triclinic Fe3Al2Si3(001) covered by body-centered cubic Nb(111); r2SCAN+rVV10; d_min (film–substrate): 2.45 angstrom; interfacial dipole: -0.64 eV
cubic Si(111) covered by rhombohedral TlSbTe2(0001); r2SCAN+rVV10; d_min (film–substrate): 2.57 angstrom
cubic CdSe(100) covered by cubic TiN(100); r2SCAN+rVV10; d_min (film–substrate): 2.36 angstrom; interfacial dipole: -1.22 eV
hexagonal CdSe(10-10) covered by cubic AcH2(111); r2SCAN+rVV10; d_min (film–substrate): 3.13 angstrom; interfacial dipole: -2.17 eV
tetragonal PrOI(001) covered by bcc Cs(100); r2SCAN+rVV10; d_min (film–substrate): 3.75 angstrom; interfacial dipole: -0.69 eV
hexagonal MoSe2(0001) covered by hexagonal AuSn(0001); r2SCAN+rVV10; d_min (film–substrate): 3.09 angstrom
Cmcm ZrSi(010) on P41212 SiO2(001); r2SCAN+rVV10; d_min (film–substrate): 1.69 angstrom
cubic Mg2Sn(110) covered by orthorhombic Ag3Sn(100); r2SCAN+rVV10; d_min (film–substrate): 2.74 angstrom; interfacial dipole: 0.67 eV